DFT-r2SCAN run on Co6BeP4 in P-6m2 finished: site magnetic moment (max.) = 0.49 Bohr magnetons, net magnetization = 0.24 T, Fermi-level spin polarization magnitude = 31 %, min(E_non-FM) − EFM = 5 meV per magnetic atom
DFT-r2SCAN run on cesium gallium oxide (CsGaO2) in C2/c, no. 15 finished: average volume per atom = 21.6 Å³/atom
r2SCAN+rVV10 run on InC2O4Br3 in C2/m, no. 12 finished: average volume per atom = 22.4 Å³/atom
r2SCAN+rVV10 run on indium(III) telluride in P21, no. 4 finished: net spin moment = 0.00 μB/atom
DFT-r2SCAN run on Co-Rh compound CoRh3 in P63/mmc, no. 194 finished: volumetric mass density = 11.54 g/cm3, E_hull (compound itself excluded from the hull) = 7 meV/atom, E_coh per atom = 5.26 eV/atom, density of states at the Fermi level = 0.78 per eV per atom
G0W0 with the Bethe-Salpeter equation (from r2SCAN) run on aragonite-type praseodymium borate (remark: 4f levels left out) finished: calculated optical gap E_opt from G_0W_0 plus the Bethe-Salpeter equation = 6.80 eV, lowest direct excitonic transition energy from G₀W₀ and the Bethe–Salpeter equation = 6.80 eV, calculated electron–hole binding energy counted in the optical gap E_opt = 0.75 eV
r2SCAN+rVV10 run on Ti-Ta-Nb-Mo compound TiTaNbMo in F-43m, no. 216 finished: volumetric mass density = 10.34 g/cm3, E_coh per atom = 6.51 eV/atom, density of states at the Fermi level = 1.47 per eV per atom
DFT-r2SCAN run on Ca-Ag-Al compound Ca2Ag3Al14 in R3m, no. 160 finished: net spin moment = 0.00 μB/atom
DFT-r2SCAN run on Co2Mn3O8 in R-3m finished: site magnetic moment (max.) = 2.52 Bohr magnetons, net magnetization = 0.26 T, min(E_non-FM) − EFM = -116 meV per magnetic atom
DFT-r2SCAN run on Li4NpZrN4 in P-3m1 finished: site magnetic moment (max.) = 2.66 Bohr magnetons, net magnetization = 0.32 T, min(E_non-FM) − EFM = 0.0 meV per magnetic atom
r2SCAN+rVV10 run on cubic cesium calcium bromide finished: calculated derivative of the energy gap with respect to ln V = -3.08 eV, pressure coefficient of the energy gap (dE_g/dp) = 126.3 meV per GPa, calculated change in the minimum direct gap per unit volumetric strain = -2.93 eV
r2SCAN with spin-orbit coupling run on double perovskite Sr2YOsO6 finished: canting angle = 1.39 degrees, weak ferromagnetic component of the moment per magnetic ion = 0.064 Bohr magnetons
r2SCAN+U run on sodium nickel aluminum fluoride (Na2NiAlF7) in Imma, no. 74 finished: calculated energy band gap = 5.34 eV
DFT-HSE06 run on MgSn2F6 in P3m1 finished: calculated min. direct gap = 5.35 eV
DFT-r2SCAN run on KAuTe2 in P4/mbm finished: volumetric mass density = 5.98 g/cm3, E_hull (compound itself excluded from the hull) = -26 meV/atom, E_coh per atom = 2.82 eV/atom
DFT-r2SCAN run on tantalum vanadium nitride (TaVN3) in Cmcm, no. 63 finished: average volume per atom = 9.4 Å³/atom
DFT-r2SCAN run on cesium hexachloroniobate(V) in R-3m, no. 166 finished: net spin moment = 0.00 μB/atom
DFT-HSE06 run on lithium chromium nitride (Li4CrN3) in C2/m, no. 12 finished: calculated min. direct gap = 2.39 eV
DFT-r2SCAN run on Zr-Co-Al compound ZrCo2Al5 in I4/mmm, no. 139 finished: formation energy per atom = -0.52 eV/atom
DFT-HSE06 run on PtTe2I6 in P-1 finished: calculated energy band gap = 1.33 eV
DFT-r2SCAN run on Sr6NiCdSn in Immm finished: formation energy per atom = -0.24 eV/atom
r2SCAN+U run on Bi2CoO6 in P-31m finished: site magnetic moment (max.) = 2.66 Bohr magnetons, net magnetization = 0.00 T, min(E_non-FM) − EFM = -10.3 meV per magnetic atom
DD-r2SCANH with spin-orbit coupling run on lead(II) arsenate in C2, no. 5 finished: smallest vertical gap relative to the band gap Eg, both from DD-r2SCANH = 0.01 eV
DFT-r2SCAN run on cesium magnesium gold selenide (CsMgAuSe2) in Cmme, no. 67 finished: formation energy per atom = -1.15 eV/atom